{"formula": "Na3NbO4", "sg": "C2/m", "xc": "r²SCAN+rVV10", "bulk elastic modulus [GPa]": 79}
{"formula": "Cs3Hf3Ge3TaO16", "sg": "No. 160", "xc": "r²SCANh, of the electrons alone, at long wavelengths", "optical anisotropy Δn": 0.005, "optical index n": 1.595}
{"formula": "Ca2CuNi2V3O12", "sg": "No. 14", "xc": "r²SCAN+U", "computed bandgap energy [eV]": 1.7}
{"formula": "Ti3Ru3As2P", "sg": "P-62m", "xc": "r²SCAN+rVV10", "volume [Å^3/atom]": 14}